1. calcium nitride bromide (R-3m, No. 166), T = 300 K: r2SCAN frequency below which heat is carried in 100 nm grains (50%) 102 cm-1, frequency below which heat is carried in 100 nm grains (90%) 243 cm-1